Simulation summary

Crystal; Symmetry; System; Functional; Remark; Result
amorphous InGaZnO₄; -; "Ga atom (with a share of the trapped electrons; neighbours O at 1.96, 2.04, 2.10 and 2.20 Å; nearest metal In at 2.74 Å; 3.24 Å from the defect) at interstitial H (charge -1; as a hydroxyl; nearest metals Ga at 2.5 Å, Ga at 2.7 Å, In at 2.8 Å, Ga at 3.2 Å and Zn at 3.2 Å)"; DFT-r2SCAN; "such values missed their lab check; a learned potential made the glass; it may ionize in a larger cell; metals trap two of the electrons, and in HSE06 such forms are almost never as stable as charge +1; includes a lasting rearrangement of the glass"; "NQCC C_Q for Ga-71 -17.5 MHz; η_Q 0.22"
diamond cubic Si; Fd-3m; Au on Si's site next to interstitial F, net spin 1 μB at charge +1 and 2 μB at charge 0; DFT-HSE06; "it has rearranged away from the named sites; the spin is unsure; such energies were too low in their lab check"; "vertical emission energy for recombination of a conduction band electron with the defect in charge state +1 0.65 eV; vertical photoionisation energy for electron release from charge state 0 0.85 eV; E_em^vert (h⁺ capture, initial q = 0) 0.29 eV; Franck-Condon photoionization energy for hole release from charge +1 0.49 eV"
monoclinic HfO₂; -; substitutional F on the O site (FO), energetically preferred configuration in each charge state; HSEsol; not checked against measurements; "(+1/0) level relative to the valence band maximum 5.53 eV; dε(+1/0)/dP, referenced to the VBM 23 meV/GPa; pressure coefficient of the (+1/0) transition level relative to the conduction band, as depth below the CBM -12 meV/GPa"
reaction CH₃CNC* + O* → CH₂CNC* + OH* on the Ru(101̄5) surface; -; -; rev-vdW-DF2; not checked against measurements; surface reaction energy ΔE, each adsorbate in its own cell 0.31 eV
α-cristobalite SiO₂(101) slab bearing 4.9 single silanols (≡Si-OH) per square nanometer of surface; -; band of the O-H stretch of OH bonded to Si (3 modes per cell) at the reacting site before the step O-H* + MoOCl4 → O-MoOCl3* + HCl, cell area 1.6 nm²; r²SCAN+rVV10; -; "average length of the stretching bonds 0.964 Å; k_∥ (Cartesian, interatomic, along the bond) 48.9 eV/Å²"
bare (110)-oriented molybdenum surface; -; "C atom (bonded to H and 2 C, and to Mo of the surface; C-C 1.43 to 1.45 Å, C-surface Mo 2.58 Å; one of 2 alike) of intact adsorbed benzotriazole, surface coverage 0.89 nm⁻²"; r²SCAN ΔSCF on r²SCAN+rVV10 geometries; its lab check passed, but had no case like this; C 1s core-level binding energy relative to E_F (calibrated against one experimental peak) 284.64 eV